Computed values

| Formula | Space group | System | Functional | Vibrational energy ħω of S in the fixed host (lowest of three modes) [meV] | Vibrational energy ħω of S in the fixed host (middle of three modes) [meV] | Vibrational energy ħω of S in the fixed host (highest of three modes) [meV] |
|---|---|---|---|---|---|---|
| titanium(IV) carbide | Fm-3m | S bound to the C vacancy, S next to 6 Ti | r2SCAN | 54 | 54 | 54 |
| TaSi2 | P6222 | interstitial S, most stable site, S takes a site of Si and pushes that atom out, S next to 3 Si and 4 Ta, host Si displaced off the lattice sites | r2SCAN | 35 | 37 | 49 |